Calculated properties

With rev-vdW-DF2, we obtain for ZnSn2GeO4 (Cm) (at 4 GPa) a directionally averaged hole effective mass (harmonic mean) of 2.007 m_e. Calculations on S₂Zr (P2₁/c) (+0.75% uniaxial strain along [001]) with DFT-PBEsol yield a directionally averaged hole effective mass (harmonic mean) of 0.428 m_e, a strain energy E_s of 0.191 meV/atom and a σ (uniaxial, tension positive) of 0.482 GPa.